dolomite-type BaTi(BO3)2 by r2SCAN -> crystallographic density D_x 4.18 g/cm^3, formation energy with respect to competing phases -8 meV per atom, atomization energy per atom 6.67 eV atom⁻¹
Ni4SiB (space group P21/m) by r2SCAN -> crystallographic density D_x 7.71 g/cm^3, formation energy with respect to competing phases 60 meV per atom, atomization energy per atom 5.27 eV atom⁻¹, D(E_F) 0.32 per eV per atom
orthorhombic Ni3Cu13 (space group No. 38) by r2SCAN -> crystallographic density D_x 9.28 g/cm^3, formation energy with respect to competing phases 27 meV per atom, atomization energy per atom 4.00 eV atom⁻¹, D(E_F) 0.45 per eV per atom
cherepanovite (RhAs) by r2SCAN -> crystallographic density D_x 9.46 g/cm^3, formation energy with respect to competing phases 23 meV per atom, atomization energy per atom 4.68 eV atom⁻¹, D(E_F) 0.43 per eV per atom; vs expt.: density = 9.72 g/cm³ (cherepanovite)
hexagonal KIn2Sb2 (space group No. 194) by r2SCAN+rVV10 -> crystallographic density D_x 4.82 g/cm^3, formation energy with respect to competing phases 64 meV per atom, atomization energy per atom 2.68 eV atom⁻¹, D(E_F) 0.28 per eV per atom
V4AlC3 MAX phase by r2SCAN -> crystallographic density D_x 5.33 g/cm^3, formation energy with respect to competing phases 13 meV per atom, atomization energy per atom 6.25 eV atom⁻¹, D(E_F) 0.39 per eV per atom; vs expt.: density = 5.16 g/cm³ (theoretical density from lattice parameters)
Pd3PtIn4 (space group Im-3m) by r2SCAN -> crystallographic density D_x 11.55 g/cm^3, atomization energy per atom 3.99 eV atom⁻¹, D(E_F) 0.31 per eV per atom
BeP2 (space group C2/c) by r2SCAN+rVV10 -> crystallographic density D_x 2.50 g/cm^3, formation energy with respect to competing phases -214 meV per atom, atomization energy per atom 4.07 eV atom⁻¹; vs expt.: BeP2 (phase not stated): density = 2.49 g/cm³